With r2SCAN, we obtain for Ba12Ru3WO28 [P-1] (remark: the magnetic order is undecided) a net moment of 0.05 μB per atom. Calculations on Al2Te4O11 [P1, triclinic] with r2SCAN+D4 yield a net moment of 0.00 μB per atom. Calculations on Bi6O8S [R-3] with HSEsol yield a net moment of 0.00 μB per atom. With HSE06, we obtain for CuHg2InSe4 [Cm, monoclinic] a net moment of 0.00 μB per atom. Calculations on chalcopyrite cadmium tin phosphide with r2SCAN+rVV10 yield a net moment of 0.00 μB per atom. Calculations on Pd5Se4 [P2_1/c, monoclinic] with r2SCAN+rVV10 yield a net moment of 0.00 μB per atom. Calculations on La5Ni2Cu5 [C2/m, monoclinic] with r2SCAN yield a net moment of 0.00 μB per atom. Calculations on chalcopyrite copper indium telluride with r2SCANh yield a net moment of 0.00 μB per atom. With r2SCANh, we obtain for CaCu16Cd7Sn8S32 [I-42m, tetragonal] a net moment of 0.00 μB per atom. With r2SCAN, we obtain for Hf2O [Pnnm] a net moment of 0.00 μB per atom. Calculations on CaIr4Zn8 [I4/mmm] with r2SCAN yield a net moment of 0.00 μB per atom. With HSEsol, we obtain for Lu2ZrO5 [P-1, triclinic] a net moment of 0.00 μB per atom.